DFT results

Calculations on iron cobalt germanide (FeCo<sub>14</sub>Ge) in #123 with r²SCAN yield a μ_Fe of 2.96 μ_B.